| formula | symmetry | lab value | functional | remark | ΔE$_{f}$ [eV/atom] |
|---|---|---|---|---|---|
| InBNP | P3m1 | - | MACE-MPA-0 (machine-learned potential) | - | -0.10 |
| HgSr$_{3}$ | Fm$\bar{3}$m | - | PW91 | - | -0.09 |
| Ta$_{2}$YScO$_{8}$ | C2 | - | r²SCAN | - | -3.49 |
| Al$_{3}$PAs$_{2}$ | Imm2 | - | PBE+D4 | doubtful: it includes the strain energy of another functional's geometry | -0.46 |
| YSc$_{2}$N$_{3}$ | I4/mmm | - | WC | doubtful: it includes the strain energy of another functional's geometry | -2.20 |
| ordered Sc$_{0.5}$In$_{0.5}$N | R$\bar{3}$m | - | r²SCAN | doubtful: it includes the strain energy of another functional's geometry | -1.07 |
| iridium ditelluride | P$\bar{3}$m1 | - | PBE | doubtful: it includes the strain energy of another functional's geometry | -0.17 |
| ordered AlAs$_{0.5}$Sb$_{0.5}$ | P3m1 | - | PBE+D3 | - | -0.28 |
| NiPtSi$_{4}$ | R$\bar{3}$m | - | PBE | - | -0.33 |
| Nb$_{3}$ZrSi$_{2}$C$_{6}$ | P3m1 | - | LDA | doubtful: it includes the strain energy of another functional's geometry | 0.03 |
| Zr2InC MAX phase | P63/mmc | - | LDA | doubtful: it includes the strain energy of another functional's geometry | -0.79 |
| NaS | Pm-3m | Na2S2 (P-62m): formation enthalpy = -94.9 kcal/mol, or -1.03 eV/atom (298 K) | SevenNet-l3i5 (machine-learned potential) | - | -0.47 |